Simulation summary

RPBE-D3//r2SCAN+rVV10 run on adsorbed Si2Cl6 on an unsupported MoS2 monolayer, coverage 0.72 × 10¹⁴ cm⁻², molecular state (remark: not checked against measurements) finished: adsorption energy (negative if bound) = -0.53 eV
PBEsol (partly with r2SCAN force constants) + T-matrix and Boltzmann transport run on wurtzite BeO, Ga_Be, +1 charge state, 1 × 10²⁰ defects per cm³, at 300 K within the relaxation time approximation, excluding scattering by free carriers (remark: the same calculation in r2SCAN missed its lab check on dopants that give free carriers; the defect's scattering is probably a little low) finished: phonon frequency (below which 50% of the heat is carried) = 10 THz, phonon mean free path (below which 50% of the heat is carried) = 45 nm
DFT (LDA) run on lanthanum-doped Hf0.75Zr0.25O2 in the polar Pca2_1 phase, La on 6.25% of cation sites with compensating V_O on 1.56% of O sites, fully relaxed, single Hf23Zr7La2O63 SQS (remark: not checked against measurements) finished: lattice constant a = 5.218 Å, lattice constant b = 5.012 Å, lattice constant c = 5.050 Å
PBE0-D3(BJ)//ωB97X-D3(BJ) run on gas-phase dissociation SeH(NEtMe) → SeH + NEtMe (remark: not checked against measurements) finished: bond dissociation energy at 0 K = 1.93 eV
transition-state theory on RPBE//r2SCAN+rVV10 run on clean Si(001)-2×1, reaction SiH2Br2(g) → SiH2Br* + Br* (dissociative adsorption; the two halves go to the two atoms of one dimer) at whichever two nearby dimer atoms give the lowest path (bare Si and bare Si), 2.36 nm² cell (remark: r2SCAN+rVV10 missed its lab check on barriers) finished: log10 of the rate of crossing the barrier in s⁻¹ (from the gas at 1 Torr, per free site, 400 °C) = -0.5, log10 of the rate of crossing the barrier in s⁻¹ (from the gas at 1 Torr, per free site, 600 °C) = -0.2, log10 of the rate of crossing the barrier in s⁻¹ (from the gas at 1 Torr, per free site, 800 °C) = 0.1, log10 of the rate of crossing the barrier in s⁻¹ (from the gas at 1 Torr, per free site, 1000 °C) = 0.3
r2SCAN+rVV10 run on (2×1) Si0.5Ge0.5(100) with one fluorine atom chemisorbed on each atom of the surface dimers, etch step (*Ge)(*GeF)(*Si)SiF + HF(g) → (*Ge)(*GeF)SiF2 + *SiH (HF breaking the Si-Si back bond), silicon atom with starting bonds of 1.59 Å to fluorine, 2.35 Å to silicon and 2.39 and 2.47 Å to germanium, losing the 2.35 Å bond, 1.22 nm² simulation cell (remark: one random arrangement of the alloy) finished: Si-F distance at the transition state (a bond that the reaction forms) = 1.85 Å, Si-H distance at the transition state (a bond that the reaction forms) = 1.99 Å, F-H distance at the transition state (a bond that the reaction breaks) = 1.05 Å, Si-Si distance at the transition state (a bond that the reaction breaks) = 2.82 Å, lower bound on the transition state's imaginary frequency = 485 cm-1
r2SCAN on r2SCAN+rVV10 geometries run on 2H-MoSe2 (space group P63/mmc) with As replacing 1.56% of the Se atoms (5.0×10²⁰ cm⁻³), bulk layered material, ordered neutral dopants, lattice constants fixed at pristine r2SCAN+rVV10 values, SOC neglected (remark: the same calculation in HSE06 missed its lab check) finished: calculated change in the band gap on doping (between the host-like band edges) = -0.037 eV
ωB97M-V//r2SCAN+rVV10 run on bare rutile TiO2(110), reaction Ti* + H(Me2amd)(g) → Ti(Me2amd)* + H* (on O) (Me2amd = N,N'-dimethylacetamidinate) at a top Ti atom (originally bonded to 5 O), 1.15 nm² cell (remark: not checked against measurements; sensitive to the slab's thickness) finished: reaction energy of the ligand's uptake = -2.40 eV
DFT-r2SCAN run on substitutional As at a Si dangling-bond site back-bonded to three N atoms near the SiO2/Si3N4 interface, d_int = 2.0 Å (in a-Si3N4, from interface #1) (remark: one site in one model; not checked against measurements) finished: passivation reaction energy (negative if exothermic) exchanging atoms with grey As and Si (Fermi level at mid-gap of amorphous Si3N4) = 0.89 eV
ωB97X-D3(BJ) run on gaseous Hf(SH), name: (sulfanyl)hafnium (remark: the neutral has a lower form) finished: Hirshfeld charge on the Hf atom = 0.18 e, Hirshfeld charge on the sulfanyl ligand = -0.18 e, Hirshfeld spin population on the Hf atom = 0.98, Hirshfeld spin population on the sulfanyl ligand = 0.02
DFT-r2SCAN run on NiAl (Pm-3m), Cl on Al's site (remark: not checked against measurements) finished: formation energy relative to that of Cl's most stable site (extreme Ni-rich limit, where a native defect costs no energy) = 0.00 eV, formation energy relative to that of Cl's most stable site (extreme Al-rich limit, where a native defect costs no energy) = 1.15 eV, formation energy relative to that of Cl's most stable site (chemical potentials midway between their two extremes) = 0.13 eV
PBEsol ΔSCF on r2SCAN geometries run on orthorhombic Hf0.5Zr0.5O2 film between (001)-oriented tungsten electrodes, with 6.0 extra oxygen atoms per square nanometer, O atom (bonded to 1 W at 1.85 Å and 1 Hf at 1.95 Å with an angle of 127°; 2.7 Å from the defect's centre; 1.5 Å into the orthorhombic Hf0.5Zr0.5O2 from the electrode's outer plane that the polarization points away from) at F on O's site (1.9 Å into the orthorhombic Hf0.5Zr0.5O2 from the electrode's outer plane that the polarization points away from) in a stack (remark: atoms' shifts narrowly missed their lab check; one small model of the interface; the stack has a lower, rebuilt form; the oxide's binding energies are probably too high) finished: core-level O 1s binding energy (from the Fermi level, calibrated to one measured line) = 530.46 eV
HSE06+rVV10 on r2SCAN+rVV10 geometries run on single Cr atom on unsupported 1H-phase MoSe2 monolayer with a pore left by removing one Mo and its full shell of six Se (remark: the same calculation in r2SCAN+rVV10 missed its lab check; the empty opening is metastable) finished: energy relative to the free atom (at the transition state for passing through) = -3.56 eV, energy relative to an adatom on the pristine sheet (at the transition state for passing through) = -2.53 eV
DFT-r2SCAN run on Ru adatom on fcc Rh(111), one per surface cell, periodic surface cell of 100 Å² (remark: not checked against measurements) finished: fraction of reflected electrons that keep their in-plane wavevector = 0.52, fraction of electrons reflected into another band = 0.44
PBE0-D3(BJ)//ωB97X-D3(BJ) run on the gas-phase dissociative electron attachment e⁻ + CH2FCF2 → C2HF3⁻ + H, parent molecule: 1,1,2-trifluoroethyl radical (remark: not checked against measurements) finished: thermochemical threshold energy at 0 K = 2.46 eV
ωB97X-D3(BJ) run on gaseous ZnF(NH2)⁺, doublet, cation of: amidofluorozinc finished: zero-point energy = 0.708 eV, lowest harmonic wavenumber = 127 cm-1, highest harmonic wavenumber = 3527 cm-1
PBEsol on HSE06 geometries run on alpha-quartz GeO2, N_O, charge +1, spin 1, about C1 symmetry, nucleus: O with 2 Ge at 1.75 Å, 3.05 Å from the atom with the most spin (remark: a lower, rearranged state exists) finished: isotropic ¹⁷O hyperfine coupling a = -4.26 MHz, axial ¹⁷O hyperfine coupling b (A∥ = a + 2b) = -1.79 MHz, quadrupole coupling eQVzz/h of ¹⁷O = -7.07 MHz, net spin on the atom (in its Voronoi cell) = 0.022 electrons
PBEsol ΔSCF on r2SCAN+rVV10 geometries run on pristine ruthenium (0001) substrate, Si atom (in C5H16NSi2; bonded to N and 2 C, and to Ru of the surface) of reacted SiMe3(NHSiMe3) (split into C5H16NSi2 (on Ru) and CH3 (on Ru)), surface coverage 0.99 nm⁻² (remark: its lab check passed, but had no case like this; other products may be lower) finished: core-level Si 2p3/2 binding energy (from the Fermi level, calibrated to one measured line) = 100.13 eV
r2SCAN + Boltzmann transport with a constant relaxation time run on Ga4Cr (#229), after r2SCAN structural relaxation (remark: this method missed its lab check on Hall coefficients for a constant mean free path; the mean Hall coefficient's sign depends on the scattering that is assumed; may not be converged) finished: ordinary weak-field Hall coefficient at 295 K (negative if electron-like) = -4.90 ×10⁻¹⁰ m³/C
LAK on r2SCAN geometries run on reduced-density amorphous InGaZnO4 (ρ = 4.75 g cm⁻³), O atom (bonded to 3 Ga; 3.64 Å from the defect) at interstitial H (charge +1; as a hydroxyl; nearest metals Ga at 2.5 Å, Ga at 2.7 Å, In at 2.8 Å, Ga at 3.3 Å and Ga at 3.9 Å) (remark: such values missed their lab check; a learned potential made the glass; includes a lasting rearrangement of the glass) finished: quadrupole coupling C_Q of ¹⁷O = 5.32 MHz
r2SCAN-D4/SMD//B3LYP-D4 with no outer waters run on aqueous conversion of [Ga(C4H3O6)(H2O)3] (octahedral, singlet, ligand bound by 1 alcohol O and 2 carboxyl O, protonated at alcohol O) to [Ga(C4H4O6)(OH)(H2O)3] (octahedral, singlet, ligand bound by 1 alcohol O and 1 carboxyl O, protonated at alcohol O and carboxyl O), balanced by liquid water; ligand, in any protonation state: L-tartrate (remark: not checked against measurements) finished: standard Gibbs energy change at 25 °C = 4.6 kJ/mol
r2SCAN-D4//rev-vdW-DF2 run on sublimation 1/3 Al3(C4H9O)3Cl6(s) → AlC4Cl2H9O(g) (C4H9O has SMILES CCCC[O-]), molecular crystal, P-1, Z = 4 (primitive cell), ordered model of the disordered structure (remark: the same calculation in rev-vdW-DF2 missed its lab check on differences between like compounds) finished: static sublimation energy (no vibrations) = 220.4 kJ/mol, sublimation enthalpy at 298 K (estimated as the static energy minus 2RT) = 215.5 kJ/mol
LAK on r2SCAN geometries run on amorphous oxide with a metal composition of In:Ga:Zn = 4:2:3, Zn atom (bonded to 4 O; 2.54 Å from the defect) at interstitial H (charge -1; as a hydroxyl; nearest metals Zn at 2.5 Å, In at 2.7 Å, In at 2.7 Å, In at 2.9 Å and Ga at 3.1 Å) (remark: such values missed their lab check; a learned potential made the glass; it may ionize in a larger cell; metals trap two of the electrons, and in HSE06 such forms are almost never as stable as charge +1) finished: quadrupole coupling C_Q of ⁶⁷Zn = -21.1 MHz
DFT-HSE06 run on rutile MgF2, As_i, chemical potentials referenced to the elemental phases (remark: a lower state may be missing; an unsure finite-size correction; not checked against measurements) finished: formation energy with Fermi level at valence band top (charge +5) = -8.43 eV